First-principles data

Compound & Symmetry & Case & Method & Result & observed \\
\hline
monoclinic Cu2SiS3 & - & - & r²SCAN & lattice constant a 6.307 Å; lattice constant b 11.10 Å; lattice constant c 6.289 Å; β of the conventional cell 108.3 ° & a = 5.29, c = 10.156 Å (low-temperature form, 298 K, on the paper's own axes) \\
HoRu2Ge2 & I4/mmm, No. 139 & - & GGA-PBEsol & lattice constant a 4.209 Å; lattice constant c 9.814 Å; density 9.785 g/cm³; mean distance to the nearest neighbour 2.577 Å; shortest distance between two atoms 2.413 Å & a = 4.211, c = 9.801 Å (CeAl2Ga2 type) \\
ordered Mg0.25Cd0.5Zn0.25Se & P3m1, No. 156 & - & r²SCAN & lattice constant a 4.216 Å; lattice constant c 13.86 Å & - \\
SrSnO3 & Imma & Ba substituting for Sr, 1 in 6 & r²SCAN & lattice constant a 5.752 Å; lattice constant b 8.099 Å; lattice constant c 5.786 Å; mean distance from the doped site to its 5 nearest neighbours 2.751 Å; change in volume per atom 1.085 % & - \\
Ta6AlGe & Pm-3, No. 200 & - & r²SCAN & lattice constant a 5.163 Å & - \\
ordered In0.25Ga0.75Sb & Pm, No. 6 & tin incorporated on the gallium sublattice (site 2 of 3), on 1 of 12 sublattice sites & r²SCAN & lattice constant a 7.260 Å; lattice constant b 4.438 Å; lattice constant c 7.714 Å; mean distance from the doped site to its 4 nearest neighbours 2.866 Å; change in volume per atom 2.255 % & - \\
LaZr2Ir2 & I4/mmm, No. 139 & - & r²SCAN & lattice constant a 4.565 Å; lattice constant c 10.96 Å; density 10.26 g/cm³; mean distance to the nearest neighbour 2.823 Å; shortest distance between two atoms 2.622 Å & - \\
LiTbCu2P2 & C2/m, No. 12 & cadmium incorporated on the lithium sublattice, on 1 of 4 sublattice sites & GGA-PBEsol & lattice constant a 6.831 Å; lattice constant b 3.945 Å; lattice constant c 6.750 Å; mean distance from the doped site to its 12 nearest neighbours 2.757 Å; change in volume per atom 4.953 % & - \\
PtPd3Ni4 & C2/m, No. 12 & - & r²SCAN & lattice constant a 5.408 Å; lattice constant b 5.402 Å; lattice constant c 7.611 Å & - \\
La2Pt6PdB & R-3m, No. 166 & nickel incorporated on the platinum sublattice, on 1 of 24 sublattice sites & r²SCAN & lattice constant a 5.632 Å; lattice constant c 20.36 Å; mean distance from the doped site to its nearest neighbour 2.022 Å; change in volume per atom -0.723 % & - \\
B11 TiAg & P4/nmm, No. 129 & tin incorporated on the silver sublattice, on 1 of 16 sublattice sites & r²SCAN & lattice constant a 2.914 Å; lattice constant c 8.146 Å; mean distance from the doped site to its 12 nearest neighbours 2.956 Å; change in volume per atom 0.945 % & - \\
Hf2Sn & I4/mcm, No. 140 & - & r²SCAN & lattice constant a 6.873 Å; lattice constant c 5.584 Å & - \\
Rh3Zn & R-3m, No. 166 & gold incorporated on the zinc sublattice (site 2 of 2), on 1 of 9 sublattice sites & r²SCAN & lattice constant a 5.381 Å; lattice constant c 19.76 Å; mean distance from the doped site to its 12 nearest neighbours 2.726 Å; change in volume per atom 0.895 % & - \\
TlHCl2 & P21/m & In substituting for Tl, 1 in 8 & r2SCAN+rVV10 & lattice constant a 4.771 Å; lattice constant b 4.504 Å; lattice constant c 9.260 Å; mean distance from the doped site to its 9 nearest neighbours 3.294 Å; change in volume per atom -0.483 % & - \\
Mn4RuCo3 & Pmmm & Ir substituting for Ru, 1 in 4 & GGA-PBEsol & lattice constant a 2.843 Å; lattice constant b 4.053 Å; lattice constant c 8.068 Å; mean distance from the doped site to its 14 nearest neighbours 2.662 Å; change in volume per atom 0.423 % & - \\
ZrPt7Ge2 & Fmmm & Fe substituting for Pt (10-fold site), 1 in 21 & r²SCAN & lattice constant a 5.678 Å; lattice constant b 5.694 Å; lattice constant c 20.29 Å; mean distance from the doped site to its 10 nearest neighbours 2.744 Å; change in volume per atom -0.286 % & - \\